Simulation summary

Calculations on the 119Sn Mössbauer spectrum of Cs2SnS14 (space group P21/c) with r2SCAN+rVV10 yield an isomer shift (IS) at the Sn site relative to CaSnO3 or SnO2 of 1.61 mm/s, a Sn quadrupole splitting of 0.13 mm/s, an EFG tensor eigenvalue V_zz for Sn of 1.39 ×10²¹ V/m² and an electric field gradient asymmetry η at the tin nucleus of 0.98.
With DFT-r2SCAN, we obtain for Cu2AuSnSe4 (space group I-42m) an imaginary part of the interband dielectric function at 3 eV of 5.9 and an imaginary part of the interband dielectric function at 5 eV of 7.9.